Simulation summary

At the DFT-PBEsol level, Zr₅TiN₆ [Pmmm] shows an energy of formation of -1.94 eV per atom.

At the LAK level, Ag₃In [Cmmm] (remark: doubtful: it includes the strain energy of another functional's geometry) shows an energy of formation of 0.16 eV per atom.

At the MACE-MPA-0 (machine-learned potential) level, Zr2NiCo3 [R-3m] shows an energy of formation of -0.34 eV per atom.

According to DFT-r2SCAN, antiperovskite lithium oxybromide has an energy of formation of -1.90 eV per atom.

According to MACE-MPA-0 (machine-learned potential), SrMnS₃ [P6₃mc] has an energy of formation of -1.11 eV per atom.

According to BLYP, ZrNbSiGe [Pmmm] (remark: doubtful: it includes the strain energy of another functional's geometry) has an energy of formation of -0.15 eV per atom.

At the DFT-PBE level, ordered SrHf₀.₅Zr₀.₅O₃ [P4/mbm] shows an energy of formation of -3.34 eV per atom.

According to SevenNet-l3i5 (machine-learned potential), SrCaHfSnO₆ [F4̄3m] has an energy of formation of -2.73 eV per atom.